DFT results

Within r2SCAN+rVV10, a C atom (bonded to 3 H and Al; one of 2 alike) of intact adsorbed AlHMe2 on Ru(0001) surface with a monolayer of hydrogen adsorbed at fcc hollow sites (adsorbate coverage of 0.99 per nm²) (remark: a bond of the surface opens) is found to have a shortest bond length C-H of 1.09 Å, a longest bond length C-H of 1.10 Å, a bond length C-Al of 1.97 Å and a height above the adsorbate-free surface's top heavy atom of 3.7 Å.